Computed values

Crystal; Space group; Case; Method; Remark; Result
WTiO4; Cmmm; -; revPBE; -; N(E) within ~0.2 eV of E_F 0.647 states/eV per atom
SrCu2N2; P2/m; -0.75% biaxial strain in the (010) plane; GGA-PBE; -; "N(E) within ~0.2 eV of E_F 0.730 states/eV per atom; strain-induced change in total energy 0.884 meV/atom; mean in-plane normal stress in the tension-positive convention -1.269 GPa"
NiAg2Zn; P4/mmm; -; GGA-PBEsol; -; "N(E) within ~0.2 eV of E_F 0.285 states/eV per atom; ⟨v_F⟩ 6.395 10⁵ m/s; Hill shear modulus 53.79 GPa; E_Hill 143.2 GPa; elastic stiffness coefficient c11 187.6 GPa; elastic stiffness coefficient c12 121.7 GPa"
monoclinic NbW6; C2/m; -; WC; -; N(E) within ~0.2 eV of E_F 0.382 states/eV per atom
tetragonal AgLaSb2; P4/nmm; -; SCAN; doubtful; N(E) within ~0.2 eV of E_F 0.215 states/eV per atom
tetragonal MgSiSr; P4/nmm; -; WC; -; N(E) within ~0.2 eV of E_F 0.101 states/eV per atom
orthorhombic Cl2IPY2; Pmmm; cell parameters taken from Y2PBrCl2; GGA-PBEsol; -; N(E) within ~0.2 eV of E_F 0.225 states/eV per atom
Co3Au3Sn2; P-6m2; -1.5% biaxial strain in the (0001) plane; GGA-PBEsol; -; "N(E) within ~0.2 eV of E_F 1.150 states/eV per atom; spin polarisation in the vicinity of the Fermi level -59.34 %; maximum local spin moment 1.091 Bohr magnetons; strain-induced change in total energy 3.689 meV/atom; mean in-plane normal stress in the tension-positive convention -2.413 GPa"